* wurtzite cadmium selenide (space group P63mc), -2.4% [1-100] uniaxial strain: optB88-vdW electron band mass 0.05 mₑ; vs expt.: unstrained CdSe (P63mc): electron mass = 0.13 m_e (mean value)
* KInBr3 (space group R3): WC electron band mass 0.41 mₑ
* Cs2SiS3 (space group C2/m), +3% strain along [100], no Poisson relaxation: PBEsol electron band mass 1.35 mₑ
* ordered CaHf0.5Ti0.5O3 (space group P4/mcc): r²SCAN (remark: doubtful) electron band mass 1.19 mₑ
* Sb7PS12 (space group Pm): rev-vdW-DF2 electron band mass 0.46 mₑ
* Ba2InGaO5 (space group Cm), (001) plane strained biaxially by +0.5%: mBJ electron band mass 0.44 mₑ
* boron nitride (BN) (space group Fmm2): LDA electron band mass 0.45 mₑ
* ScGa2N3 (space group Amm2): r²SCAN electron band mass 0.16 mₑ
* Ga4Al3As7 (space group R3): HSE06 electron band mass 0.09 mₑ
* AlHf2NbO8 (space group I-4m2): r²SCAN electron band mass 1.21 mₑ
* C16H10HgN4O2 (space group P-1), at 4 gigapascals: r2SCAN+D3(BJ) electron band mass 0.62 mₑ
* ordered LaTa0.5Nb0.5O4 (space group C2), (100) plane strained biaxially by +1.6%: r²SCAN electron band mass 2.51 mₑ
* HfSn3S8 (space group P3m1): r²SCAN electron band mass 0.50 mₑ
* YTaN2O (space group P21/c): PBEsol electron band mass 0.54 mₑ
* barium hexafluoronickelate(IV) (BaNiF6) (space group R-3m), (0001) plane strained biaxially by +4.5%: LDA (remark: doubtful) electron band mass 1.93 mₑ
* C10H11NTe (space group P-1): r2SCAN+D3(BJ) electron band mass 2.32 mₑ
* RbK2Cu3Bi2 (space group R-3m): PBEsol electron band mass 0.29 mₑ
* ZrSnSi2O8 (space group I-4), +1.5% biaxial strain in the (001) plane: PBEsol electron band mass 0.46 mₑ
* ordered Si0.5Ge0.5 (space group P-6m2), (10-10) plane strained biaxially by -0.75%: GLLB-SC electron band mass 0.32 mₑ
* La3TiO4Cl5 (space group Pnma), ε_biax = -3% in the (100) plane, all other strains zero: PBEsol electron band mass 1.96 mₑ
* CdZrSi2O7 (space group C2), -4.5% [100] uniaxial strain: r²SCAN electron band mass 0.57 mₑ
* Y2NOCl (space group P3m1): r²SCAN electron band mass 0.55 mₑ
* wolframite indium niobate, (001) plane strained biaxially by -2%: AM05 electron band mass 1.14 mₑ
* LaBi2O4Cl (space group P4/mmm), +1% biaxial strain in the (001) plane: vdW-DF-C09 electron band mass 0.27 mₑ